Simulation summary

At the DFT-HSE06 level, the (100) surface of BaPtSi3 (space group I4mm) (4.4 Å film) shows a DOS within ~0.2 eV of EF of 0.399 states/eV per atom. At the DFT-HSE06 level, the IrY₃ (010) surface (space group #62) (film thickness 13.8 Å) shows a DOS within ~0.2 eV of EF of 0.899 states/eV per atom. At the DFT-HSE06 level, the AuHf₄C₂P (112̄0) surface (space group #187) (film thickness 6.6 Å) shows a DOS within ~0.2 eV of EF of 0.398 states/eV per atom. According to DFT-HSE06, Np₂NSb (space group #166) has a DOS within ~0.2 eV of EF of 0.384 states/eV per atom, a spin polarization near the Fermi level of 8.07 % and a largest atomic spin magnetic moment of 3.311 μ_B. At the r2SCAN+rVV10 level, the (10-11) surface of Sc4Ir2Rh (space group R-3m) (7.6 Å film) shows a DOS within ~0.2 eV of EF of 0.683 states/eV per atom. According to DFT-r2SCAN, the (110) surface of MgNb2Ir3 (space group P4/mmm) (6.2 Å film) has a DOS within ~0.2 eV of EF of 0.649 states/eV per atom. According to HSE12s, the Ta₂Y₂C₃ (001) surface (space group #12) (film thickness 16.3 Å) has a DOS within ~0.2 eV of EF of 0.368 states/eV per atom. At the DFT-HSE06 level, Al₈Rh (space group #139) shows a DOS within ~0.2 eV of EF of 0.415 states/eV per atom. According to r2SCAN-L, the AlIrO₄ (100) surface (space group #65) (film thickness 9.3 Å) has a DOS within ~0.2 eV of EF of 0.495 states/eV per atom. According to MS-B86bl, the (001) surface of Sc3Se2S (space group Immm) (17.1 Å film) has a DOS within ~0.2 eV of EF of 0.476 states/eV per atom. At the BEEF-vdW level, the Pd₅Pt₂ (001) surface (space group #12) (film thickness 12.2 Å) shows a DOS within ~0.2 eV of EF of 1.962 states/eV per atom. At the DFT-HSE06 level, GaZn₂La₃ (space group #65) shows a DOS within ~0.2 eV of EF of 0.868 states/eV per atom. According to r2SCAN+D3(BJ), the (10-10) surface of Sc3Pd2Zn3 (space group P-62m) (17.9 Å film) has a DOS within ~0.2 eV of EF of 0.709 states/eV per atom. According to DFT-HSE06, the AlHf₂C MAX phase (101̄0) surface (film thickness 11.2 Å) has a DOS within ~0.2 eV of EF of 0.374 states/eV per atom. At the DFT (LDA) level, the Ni₄Co₃Fe₂ (100) surface (space group #12) (film thickness 10.0 Å) shows a DOS within ~0.2 eV of EF of 1.255 states/eV per atom, a spin polarization near the Fermi level of -67.15 % and a largest atomic spin magnetic moment of 2.593 μ_B. According to BLYP, the (110) surface of MgScNiCu (space group F-43m) (6.6 Å film) has a DOS within ~0.2 eV of EF of 0.759 states/eV per atom.